* orthorhombic NbPd₂ (#71), ε_biax = -3% in the (100) plane, all other strains zero: hybrid DFT (HSE06) calculated Eg 0.00 eV